Compound, Space group, Case, Functional, Remark, Result
orthorhombic HfO2, Pca21, "W atom occupying a Hf lattice site (W_{Hf}), charge -1, spin 3/2, about C1 symmetry, nucleus: O with 2 Hf at 2.01 to 2.11 Å and 1 W at 2.07 Å, 2.07 Å from the atom with the most spin", hybrid DFT (HSE06), "the electron may be partly the host's own; the sign means little, as η is near 1", nuclear quadrupole coupling constant of ¹⁷O -2.33 MHz; EFG asymmetry parameter η 0.94
corundum (Al2O3), -, "defect pair of a Mg atom occupying an Al lattice site and a N atom occupying an O lattice site (Mg_{Al}–N_{O}), charge +1, spin 1/2, about C1 symmetry, nucleus: O with 1 N at 1.42 Å, 1 Mg at 1.95 Å and 2 Al at 1.97 to 2.15 Å, 1.42 Å from the atom with the most spin", r2SCAN on HSE06 geometries, -, nuclear quadrupole coupling constant of ¹⁷O -13.5 MHz; site spin magnetisation (Voronoi-cell integration) 0.093 electrons